Formula; Symmetry; Case; Theory; Result
Y3In5N8; Cmm2; -2.4% biaxial strain in the (001) plane; DFT (LDA); "longest distance from N to its first shell of neighbours 2.377 Å; strain normal to the (001) plane 1.715 %"
HfO6Sr2Zr; P4/mbm; -; DFT (LDA); calculated band gap 3.85 eV
ZnSiN2; P3m1; -; vdW-DF-cx; "elastic constant C13 85.16 GPa; elastic constant C33 395.6 GPa; elastic constant C44 79.27 GPa; Poisson's ratio (Hill average) 0.266; longitudinal speed of sound in a polycrystal 8.040 km/s; transverse speed of sound in a polycrystal 4.538 km/s"
CoPt2Ni2Si4; P3m1; +1% uniaxial strain along [0001], other dimensions held; DFT (r2SCAN); density of states within about 0.2 eV of the Fermi level 0.458 states/eV per atom
As2Te3 (diarsenic tritelluride); -; ultrathin sheet, uniaxial strain of -1.5% parallel to the shortest primitive vector; hybrid DFT (HSE06); ionization potential 4.90 eV
LaLi4Rb; P6/mmm; -3% [0001] uniaxial strain, lateral dimensions fixed; r2SCAN+rVV10; "density of states within about 0.2 eV of the Fermi level 0.799 states/eV per atom; energy relative to the unstrained cell 1.461 meV/atom; uniaxial stress, positive in tension -0.452 GPa"
Al2Ga3InN6; Cm; -; PET-OMat-S (machine-learned potential); formation energy -0.71 eV per atom
Be3O4Zn; Amm2; -; DFT-PBE; calculated band gap 3.57 eV